compound	symmetry	case	theory	remark	result	experiment
ZnZrO3	R3c	(11-20) surface, 10.6 Å film	revPBE	-	VBM depth below vacuum 6.36 eV	-
C2HfSi	R3m	-	SevenNet-l3i5 (machine-learned potential)	-	heat of formation -0.03 eV/atom	-
rutile GeO2(001) surface	-	11.6 Å thick	PBE+D3(BJ)	-	computed band-gap energy 0.53 eV	bulk GeO2 (rutile, P42/mnm): band gap = 4.6 eV
Bi4ClGd2IO8	I4/mmm	-	MACE-MPA-0 (machine-learned potential)	-	arithmetic mean of the Voigt and Reuss shear moduli 29.83 GPa; Hill Young's modulus EH 78.37 GPa; frequency of the highest optical mode at Γ in the computed cell 516.9 cm⁻¹; formation energy referenced to the P4/mmm phases of GdBi2O4I and GdBi2O4Cl 3.386 meV atom⁻¹	-
Cu(111) surface	-	22.7 Å thick	PBE+D3	-	WF 4.82 eV	work function = 4.89 eV (fcc, single crystal, (111) face)
SnTa3	Pm-3n	In at the Sn position (In_{Sn}), 25% In substitution	LDA	doubtful	electronic density of states near the Fermi level (within about 0.4 eV) 1.018 states/eV per atom	-
VTaC2	R-3m	Hf substituting for Ta, 25% Hf	PBE	-	cell parameter a 3.089 Å; unit-cell parameter c 14.97 Å; average nearest-neighbor distance at the 6-coordinate dopant site 2.240 Å; lattice volume change on a per-atom basis 1.212 %	-
AgHf2IrSn2	R3m	neutral Hf interstitial (Hf_{i}), 24-site supercell, all Δμ = 0 relative to the elemental phases	PET-OMat-S (machine-learned potential)	-	E_f 1.31 eV	-